DFT results

Task: estimate the DFT-r2SCAN result for Ba12NiRu3O28 [#1].
Answer: volumetric mass density 5.89 g/cm³, energy above the convex hull of competing phases 185 meV/atom and cohesive energy per atom 4.83 eV/atom

Q: What does r2SCAN+rVV10 give for C6O3N6 [#176]?
A: The volumetric mass density is 1.77 g/cm³, the energy above the convex hull of competing phases is 238 meV/atom and the cohesive energy per atom is 5.77 eV/atom.